Simulation summary

Cd6Te3S2Se in Cm; PET-OMat-S (machine-learned potential); incompressibility: 41 GPa
orthorhombic BrF2NTi2 in Pmmm; PBEsol; incompressibility: 117 GPa
monoclinic C3GeSi6Sn2 in Cm; PBE; incompressibility: 99 GPa
hexagonal N2NbTa in P-6m2; SevenNet-l3i5 (machine-learned potential); incompressibility: 335 GPa
orthorhombic CN2Ta2W in Amm2; MACE-MPA-0 (machine-learned potential); incompressibility: 333 GPa
monoclinic Bi2SSb2Se3Te2 in Cm; PET-MAD-S 1.6+D3(BJ) (machine-learned potential); incompressibility: 26 GPa
Si3Ge3N8 in Cc; PBEsol; incompressibility: 199 GPa
rhombohedral Ca2Ga3Ge3H3Sr in R3; PBEsol; incompressibility: 55 GPa
tetragonal FeLa4Mn3Si4 in I-42m; PET-OMat-S (machine-learned potential); incompressibility: 26 GPa
monoclinic Ge2PbSi2Sn in Cm; MACE-MPA-0 (machine-learned potential); incompressibility: 52 GPa
rhombohedral Co5Ge4La4Mn3 in R3m; PET-OMat-S (machine-learned potential); incompressibility: 76 GPa
orthorhombic AlAs3GaIn in Imm2; PET-OMAD-S+D3(BJ) (machine-learned potential); incompressibility: 66 GPa
rhombohedral Na2NbO6Ta in R3; SevenNet-l3i5+D3(BJ) (machine-learned potential); incompressibility: 120 GPa
trigonal MoN2Ta in P-3m1; PET-OMat-S (machine-learned potential); incompressibility: 341 GPa
monoclinic HfPtS4 in C2/m; PBE+D3(BJ); incompressibility: 38 GPa
cubic Al4As3P in P-43m; PBE; incompressibility: 71 GPa